[DFT (r2SCAN)] NiFeSb (#160), neutral Sb vacancy defect, 24-atom cell, from the pure elements: energy of formation = 3.59 eV
[DFT (PBE)] Ni3Sn-type Mg₀.₇₅Cd₀.₂₅(101̄1) surface, 14.9 Å film: DOS near EF (about ±0.2 eV) = 0.378 states/eV per atom
[PET-OMAD-S+D3(BJ) (machine-learned potential)] cubic barium titanate: polycrystalline longitudinal sound velocity = 7.290 km/s, polycrystalline transverse sound velocity = 4.320 km/s, Debye temperature from elastic constants = 617.2 K; vs observed: BaTiO3 (P4mm): longitudinal speed of sound 5.5 km/s, transverse speed of sound 2.9 km/s
[r2SCAN+rVV10] cobalt aluminide, (110) surface slab, about 10 Å thick, with Hf for the outermost Al: theoretical Eg = 0.00 eV